Calculated properties

formula & space group & system & theory & remark & result & experiment \\
\hline
SiGe & Pmma, no. 51 & - & PET-OMAD-S (machine-learned potential) & - & V/N 21.3 Å³/atom & - \\
Zr4NiP & P4/mcc, no. 124 & - & PBE & - & total magnetic moment per atom 0.00 Bohr magnetons per atom & - \\
NiAs-type molybdenum mononitride & - & +0.75% biaxial strain in the (0001) plane & PBEsol & - & strain along the (0001) plane normal -0.448 % & - \\
Cu6AlGe & Pmm2 & -1% biaxial strain in the (100) plane & PBEsol & - & longest center-to-vertex distance in the Cu coordination polyhedron 2.595 Å; strain along the (100) plane normal 0.752 % & - \\
gallium antimonide-I & - & - & PBEsol & - & calculated Vickers hardness (empirical relation) 4.645 GPa; polycrystalline longitudinal sound velocity 4.067 km s⁻¹; polycrystalline transverse sound velocity 2.348 km s⁻¹; elastic-constant Debye temperature TD 254.1 K & microindentation hardness 469 kgf/mm², longitudinal speed of sound 4.26 km/s (298 K), transverse speed of sound 2.52 km/s, Debye temperature 266 K (referred to 0 K) \\
Cd2MgSeTe2 & P3m1, no. 156 & - & PET-OMat-S+D3(BJ) (machine-learned potential) & - & Hill shear modulus 12.48 GPa; Young's modulus (Voigt–Reuss–Hill average) 34.03 GPa; elastic stiffness c11 62.40 GPa; elastic stiffness c12 33.12 GPa; elastic stiffness c13 29.28 GPa; elastic stiffness c33 66.90 GPa & - \\
Ta4WMo3N8 & C2/m & - & r2SCAN & - & lattice constant a 11.58 Å; unit cell dimension b 5.837 Å; lattice parameter c 4.932 Å; calculated density 13.03 g/cm3; mean NN distance 2.194 Å; conventional unit-cell parameter β 90.04 ° & - \\
TlInPAs & Pmm2 & - & PBE & - & lattice constant a 4.342 Å; unit cell dimension b 4.358 Å; lattice parameter c 6.159 Å; calculated density 6.056 g/cm3; mean NN distance 2.637 Å & - \\
Mn4Se3Te & Cm, no. 8 & on the lattice of Zn4Se3Te & PBEsol & - & total magnetic moment per atom 2.35 Bohr magnetons per atom & - \\
silicon dioxide (SiO2) & C2, no. 5 & -0.75% biaxial strain in the (001) plane & HSE06@PBE & - & calculated band gap 7.52 eV & unstrained SiO2 (phase not stated): band gap 9.0 eV (300 K) \\
antiperovskite Ca3SnO & - & - & PBE & without LO-TO splitting & top zone-centre optical mode 280 1/cm & - \\
LiCoOSe & R3m & at 3 GPa & PBE+U & - & me* 2.24 m_e & - \\
WMoSe4 & P-6m2 & -2% biaxial strain in the (0001) plane & rev-vdW-DF2 & - & elastic strain energy 12.11 meV atom⁻¹; direction-averaged in-plane stress σip (positive for tension) -4.741 GPa & - \\
CdZnO2 & P3m1, no. 156 & +1% biaxial strain in the (0001) plane & HSE06 & - & calculated minimum direct energy gap 1.490 eV & - \\
NiPt3GeSi3 & Pm & -2.4% biaxial strain in the (010) plane & PBE & - & V/N 14.6 Å³/atom & - \\
Ti2MoIrSi4 & Pm, no. 6 & - & r2SCAN & doubtful: it includes the strain energy of another functional's geometry & E_form -0.53 eV per atom & - \\